Computed values

1. AlSbI6 (No. 2): GGA-PBE crystal density 3.77 g cm⁻³, ΔE vs. competing phases 25 meV per atom, cohesive energy of the solid 2.24 eV atom⁻¹; vs observed: AlSbI6 (monoclinic): density = 4.39 g/cm³ (calculated from X-ray cell)
2. Li2LaVN3 (No. 12): r2SCAN+rVV10 crystal density 4.47 g cm⁻³, ΔE vs. competing phases 141 meV per atom, cohesive energy of the solid 4.94 eV atom⁻¹
3. AgMoO2F4 (C2/m): r2SCAN+U crystal density 4.27 g cm⁻³
4. VRu2As (Fm-3m): GGA-PBE crystal density 9.74 g cm⁻³, ΔE vs. competing phases 170 meV per atom, cohesive energy of the solid 5.57 eV atom⁻¹, density of states at the Fermi energy 1.42 per eV per atom
5. CuCo2FeS4 (No. 5): r²SCAN crystal density 4.25 g cm⁻³, ΔE vs. competing phases 11 meV per atom, cohesive energy of the solid 4.24 eV atom⁻¹
6. LiBrO4 (No. 82): r²SCAN crystal density 2.48 g cm⁻³, cohesive energy of the solid 2.71 eV atom⁻¹
7. BaPbBr4 (No. 123): r2SCAN+rVV10 crystal density 5.26 g cm⁻³, cohesive energy of the solid 3.64 eV atom⁻¹
8. CaMn2Sb2 (No. 164): r2SCAN+rVV10 crystal density 5.03 g cm⁻³, cohesive energy of the solid 3.57 eV atom⁻¹
9. potassium tetrafluoromanganate(III) (KMnF4) (No. 2): r2SCAN+U+rVV10 crystal density 3.52 g cm⁻³
10. Cd3BeS4 (No. 63): r2SCAN+rVV10 crystal density 4.32 g cm⁻³, ΔE vs. competing phases 71 meV per atom, cohesive energy of the solid 3.35 eV atom⁻¹
11. TaBO4 (I41/a): GGA-PBE crystal density 8.51 g cm⁻³, ΔE vs. competing phases 214 meV per atom, cohesive energy of the solid 6.94 eV atom⁻¹; vs observed: TaBO4 (behierite, I41/amd): density = 7.86 g/cm³
12. Li2Ni3GeO6 (No. 10): r2SCAN+U crystal density 5.50 g cm⁻³
13. rock-salt magnesium oxide: r²SCAN crystal density 3.60 g cm⁻³, ΔE vs. competing phases -1570 meV per atom, cohesive energy of the solid 5.25 eV atom⁻¹; vs observed: density = 3.58 g/cm³ (periclase, 298 K), cohesive energy = 1000 kJ/mol (enthalpy of atomization)
14. KNiFeF6 (No. 216): r2SCAN+U crystal density 3.63 g cm⁻³, ΔE vs. competing phases 14 meV per atom
15. Si2B2O7 (P6mm): r²SCAN crystal density 1.33 g cm⁻³, ΔE vs. competing phases 33 meV per atom, cohesive energy of the solid 6.55 eV atom⁻¹
16. cubic magnesium stannide: r²SCAN crystal density 3.60 g cm⁻³, ΔE vs. competing phases -65 meV per atom, cohesive energy of the solid 2.49 eV atom⁻¹; vs observed: density = 3.59 g/cm³ (300 K, X-ray)
17. tungsten oxytrichloride (WOCl3) (No. 5): r2SCAN+U+rVV10 crystal density 4.01 g cm⁻³, ΔE vs. competing phases 40 meV per atom
18. Bi2CdMnO6 (R3): r2SCAN+rVV10 crystal density 8.69 g cm⁻³, ΔE vs. competing phases 88 meV per atom, cohesive energy of the solid 4.19 eV atom⁻¹
19. KC8Br (No. 11): r2SCAN+rVV10 crystal density 2.54 g cm⁻³, ΔE vs. competing phases 24 meV per atom, cohesive energy of the solid 6.78 eV atom⁻¹, density of states at the Fermi energy 0.00 per eV per atom
20. CuPdPtS3 (No. 44): r²SCAN crystal density 6.99 g cm⁻³, ΔE vs. competing phases 22 meV per atom, cohesive energy of the solid 4.17 eV atom⁻¹, density of states at the Fermi energy 0.35 per eV per atom
21. LuOCl (R-3m): r²SCAN crystal density 6.59 g cm⁻³, ΔE vs. competing phases -97 meV per atom, cohesive energy of the solid 6.17 eV atom⁻¹
22. potassium magnesium vanadate (KMgVO4) (No. 148): r²SCAN crystal density 2.79 g cm⁻³, cohesive energy of the solid 5.36 eV atom⁻¹
23. LiCrVTe3 (No. 162): r2SCAN+rVV10 crystal density 6.05 g cm⁻³, ΔE vs. competing phases 24 meV per atom, cohesive energy of the solid 3.65 eV atom⁻¹, density of states at the Fermi energy 0.07 per eV per atom
24. TaI4Br (No. 79): r2SCAN+D4 crystal density 5.09 g cm⁻³, ΔE vs. competing phases 49 meV per atom
25. Co3PdPtCu (C2): r²SCAN crystal density 11.86 g cm⁻³, cohesive energy of the solid 4.63 eV atom⁻¹, density of states at the Fermi energy 0.653 per eV per atom
26. Lu2Ni4InBi (No. 123): r²SCAN crystal density 11.43 g cm⁻³, ΔE vs. competing phases 184 meV per atom, cohesive energy of the solid 4.33 eV atom⁻¹, density of states at the Fermi energy 0.46 per eV per atom
27. VWC2 (No. 194): r²SCAN crystal density 11.02 g cm⁻³, cohesive energy of the solid 7.33 eV atom⁻¹, density of states at the Fermi energy 0.214 per eV per atom
28. NbFe4Al5 (No. 38): GGA-PBEsol crystal density 5.95 g cm⁻³, density of states at the Fermi energy 0.27 per eV per atom
29. LuCl2 (No. 136): r²SCAN crystal density 5.34 g cm⁻³, ΔE vs. competing phases 246 meV per atom, cohesive energy of the solid 4.34 eV atom⁻¹, density of states at the Fermi energy 0.49 per eV per atom
30. Sr2CoO4 (No. 40): r2SCAN+U crystal density 4.55 g cm⁻³, ΔE vs. competing phases 31 meV per atom
31. Hg6Ge3Se11 (No. 1): r²SCAN crystal density 6.63 g cm⁻³, ΔE vs. competing phases 43 meV per atom, cohesive energy of the solid 2.35 eV atom⁻¹
32. NaV2Se2F (I4mm): r²SCAN crystal density 3.95 g cm⁻³, ΔE vs. competing phases 170 meV per atom, cohesive energy of the solid 4.25 eV atom⁻¹